[r2SCAN] HfAsO4F (space group C2/m): energy of formation = -2.7 eV/atom